Calculated properties

Compound	Case	Theory	Remark	A_iso(¹⁷⁷Hf) [MHz]	¹⁷⁷Hf dipolar HFC A_dip (A∥ = A_iso + 2A_dip) [MHz]
m-hafnium dioxide	arsenic replacing oxygen, charge 0, spin 1/2, on the O site with 3 Hf at a mean 2.08 Å, about C1 symmetry, nucleus: Hf with 6 O at 2.02 to 2.24 Å and 1 As at 2.79 Å, 2.79 Å from the atom with the most spin	PBEsol on HSE06 geometries	this charge is never the stable one; the isotropic part lacks core polarization	22.8	2.73